Simulation summary

At the r²SCAN ΔSCF on r²SCAN+rVV10 geometries level, a C atom (bonded to 3 H and Ga; one of 3 alike) of intact adsorbed GaMe3 on O-terminated TiN(111) (1 ML of O on the sites of the next N layer, with H on one third of the O atoms) (coverage 1.08 per nm²) (remark: not checked against measurements; an idealized termination) shows an initial-state part of the C 1s shift (relative to C bonded to 3 H and Ga in gaseous GaMe3, after adding the adsorbate-free surface's work function) of -0.61 eV.

According to r²SCAN ΔSCF, a C substitutional on O paired with a C substitutional on O in beta-gallia (C2/m) (charge +2, on the O site with 3 Ga at 1.84 to 1.94 Å, atom: C with 1 C at 1.25 Å and 3 Ga at 2.01 to 2.31 Å, part of the defect) (remark: such values missed their lab check) has an initial-state contribution to the C 1s core-level shift relative to interstitial C in charge state +4 of -6.88 eV.

At the r²SCAN ΔSCF on r²SCAN+rVV10 geometries level, a C atom (bonded to 3 F and C; C-F 1.34 to 1.35 Å, C-C 1.53 Å) of intact adsorbed hexafluoroacetylacetone (enol) on NH₂/NH-terminated β-Si₃N₄(0001) with 6.0 NH₂ nm⁻² and 6.0 NH nm⁻² (coverage 0.67 per nm²) (remark: not checked against measurements; at best metastable, as a reacted form is lower) shows an initial-state part of the C 1s shift (relative to C bonded to 3 F and C in gaseous Hhfac, 1.32, 1.34, 1.35 and 1.54 Å from its heavy neighbours) of -2.24 eV.

At the r²SCAN ΔSCF level, a B substitutional paired with an O substitutional in C (carbon) (Fd3̄m) (charge +1, atom: C with 3 C at 1.51 to 1.52 Å and 1 O at 1.63 Å, 1.6 Å from the defect) (remark: such values missed their lab check) shows a C 1s initial-state CLS vs. defect-free bulk of 3.03 eV.

At the PBEsol ΔSCF on HSE06 geometries level, a C atom (bonded to 1 C at 1.57 Å and 3 Si at 1.94 to 1.95 Å; 1.7 Å from the defect's centre; 3.2 Å into the 4H-SiC from the interface at the C face (000-1) of 4H-SiC) at a Si vacancy (charge +1; spin moment 1 μB; 3.9 Å into the 4H-SiC from the interface at the C face (000-1) of 4H-SiC) in a stack of 4H-SiC/SiO₂ heterostructure formed on the polar faces (model no. 4) (remark: atoms' shifts narrowly missed their lab check; one small model of the interface; atoms move off their sites) shows an initial-state C 1s CLS vs. the mean line of the defect-free 4H-SiC interior of 1.23 eV and a C 1s final-state shift with respect to the mean line in the interior of pristine 4H-SiC of -0.07 eV.

According to r²SCAN ΔSCF, a C substitutional on O paired with a Zr substitutional on Hf in baddeleyite-type hafnium dioxide (charge -2, on the O site with 4 Hf at 2.14 to 2.25 Å, atom: C with 1 Zr at 2.10 Å, 3 Hf at 2.10 to 2.16 Å and 3 O at 2.64 to 2.73 Å, part of the defect) (remark: such values missed their lab check) has an initial-state contribution to the C 1s core-level shift relative to interstitial C in charge state +4 of -10.80 eV.

At the r²SCAN ΔSCF on r²SCAN+rVV10 geometries level, a C atom (in C2H3O2; bonded to 2 O and C) of reacted acetic acid (split into C2H3O2 (on Y) and H (on O)) on clean bixbyite Y₂O₃(111) surface (coverage 0.52 per nm²) (remark: not checked against measurements; other products may be lower) shows an initial-state C 1s CLS vs. C with 2 O and one C as nearest neighbors in AcOH vapor of 0.18 eV.

At the r²SCAN ΔSCF on r²SCAN+rVV10 geometries level, a C atom (bonded to H, 2 C and Hf; one of 5 alike) of intact adsorbed HfCp(NMe2)3 on bare CoSi2(111), ending in a Si-Co-Si trilayer (coverage 0.91 per nm²) (remark: not checked against measurements) shows an initial-state part of the C 1s shift (relative to C bonded to H, 2 C and Hf in gaseous HfCp(NMe2)3, after adding the adsorbate-free surface's work function) of 2.15 eV.

According to r²SCAN ΔSCF on r²SCAN+rVV10 geometries, a C atom (in C2H6N; bonded to 3 H and N, and to La of the surface; C-N 1.45 Å, C-surface La 3.11 Å) of the adsorbed product of the step Hf(NMe2)4 → Hf(NMe2)3* + NMe2* on bare hexagonal La2O3(0001) (coverage 0.83 per nm²) (remark: not checked against measurements; the product may have lower forms) has an initial-state contribution to ΔCEBE(C 1s) w.r.t. C bonded to 3 H and N in an isolated Hf(NMe2)4 molecule of 0.63 eV.

According to r²SCAN ΔSCF, a C substitutional on Al paired with a F substitutional on O in alpha-aluminium oxide (R3̄c) (charge 0, atom: C with 3 O at 1.49 to 1.52 Å and 1 Al at 2.11 Å, part of the defect) (remark: such values missed their lab check) has an initial-state C 1s binding-energy shift with respect to the C_Al defect with charge +1 of -4.29 eV.

According to r²SCAN ΔSCF on r²SCAN+rVV10 geometries, a C atom (in CH3In; bonded to 3 H and In) of reacted InMe3 (split into CH3In (on Ru) and 2 × CH3 (on Ru)) on bare Ru(0001) (coverage 0.99 per nm²) (remark: not checked against measurements; other products may be lower) has an initial-state part of the C 1s shift (relative to C bonded to 3 H and In in gaseous InMe3, after adding the adsorbate-free surface's work function) of 1.42 eV.

According to r²SCAN ΔSCF on r²SCAN+rVV10 geometries, a C atom (in C12H15Ru; bonded to H and 2 C; one of 3 alike) of reacted (benzene)(1,3-cyclohexadiene)ruthenium (turned into C12H15Ru (with H from the slab, on Si)) on H/Si₀.₅Ge₀.₅(100)-(2×1) with two H per dimer, one on each atom (coverage 0.82 per nm²) (remark: not checked against measurements; one random arrangement of the alloy; other products may be lower) has an initial-state part of the C 1s shift (relative to C bonded to H, 2 C and Ru in gaseous Ru(C6H6)(chd), 1.41, 1.42 and 2.24 Å from its heavy neighbours) of 0.67 eV.